Calculated properties

Formula & Space group & Method & Highest Γ-point phonon frequency of the simulation cell [cm-1] & Mixing enthalpy with respect to P-31m Sn2PtSe6 and P-31m Sn2PtS6 [meV atom⁻¹] \\
\hline
Sn2PtSeS5 & No. 8 & r2SCAN+rVV10 & 331.4 & 2.604 \\